{"compound": "La4YAu5", "space_group": "P4/mmm", "method": "r²SCAN", "average Bader charge of La [e]": 1.48, "average Bader charge of Y [e]": 1.75, "average Bader charge of Au [e]": -1.54}